Q: What does GGA-PBEsol give for a (100)-oriented ordered MgSn0.5Si0.5N2 surface (I-4) (9.4 Å thin film)?
A: The electron affinity is 5.07 eV.

Task: estimate the PBE+D3(BJ) result for a sheet of AlCl3 (C2/m) (1L).
Answer: electron affinity 2.34 eV

Task: estimate the GGA-PBEsol result for a (0001)-oriented ilmenite-type LiNbO3 surface (14.2 Å thin film).
Answer: electron affinity 2.76 eV
Experiment gives LiNbO3 (R3c) an electron affinity of 1.5 eV.

Task: estimate the GGA-PBE result for Va(Ge)^{×} in a sheet of GeS2 (36-atom supercell).
Answer: electron affinity 5.33 eV

Q: What does GGA-PBEsol give for a (100)-oriented BVS4 surface (I-4) (5.0 Å thin film)?
A: The electron affinity is 5.45 eV.

Task: estimate the GGA-PBEsol result for a (010)-oriented Cd2ZnSeTe2 surface (Imm2) (4.4 Å thin film).
Answer: electron affinity 3.71 eV

Q: What does DFT-LDA give for the (11-20) surface of In2Al3As5 (R3m) (4.1 Å film)?
A: The electron affinity is 3.79 eV.

Task: estimate the BLYP+D3 result for a (11-20)-oriented ordered Ga0.2Al0.8Sb surface (R3m) (4.3 Å thin film).
Answer: electron affinity 3.10 eV

Task: estimate the PBE+D3(BJ) result for the (11-20) surface of Al2NP (R3m) (6.9 Å film).
Answer: electron affinity 3.88 eV

Task: estimate the GGA-PBE result for the (010) surface of NaAgCo2O4 (C2/m) (5.7 Å film) (remark: doubtful: the cell isn't fully relaxed).
Answer: electron affinity 3.26 eV

Q: What does PBE+D3(BJ) give for a neutral I vacancy in a sheet of BaBrI (36-atom cell) (remark: doubtful)?
A: The electron affinity is 3.08 eV.

Task: estimate the GGA-PBE result for a (110)-oriented zinc blende Si0.5Ge0.5 surface (film thickness: 7.9 Å, termination: H).
Answer: electron affinity 3.29 eV

Task: estimate the HSE06 hybrid DFT result for a (11-20)-oriented CuCrS2 surface (R3m) (7.0 Å thin film).
Answer: electron affinity 4.87 eV

Task: estimate the PBE+D3(BJ) result for a (110)-oriented NaNO2 surface (Imm2) (14.8 Å thin film).
Answer: electron affinity 3.31 eV

Task: estimate the GGA-PBEsol result for the (100) surface of CuIn2PS2 (I-4m2) (4.0 Å film).
Answer: electron affinity 4.21 eV

Q: What does revPBE give for a (110)-oriented alpha-CsCl surface (Pm-3m) (11.5 Å thin film)?
A: The electron affinity is 0.89 eV.